Calculated properties

According to r²SCAN+U, SrCaCrF7 (space group Pnma) has a density of 3.64 g/cm^3 and an energy above the convex hull of competing phases of 1 meV atom⁻¹. At the r²SCAN+D3 level, triclinic KNa(HNO₃)₄(NO₃)₂ (space group P1, no. 1) shows a net magnetization of 0.00 Bohr magnetons per atom.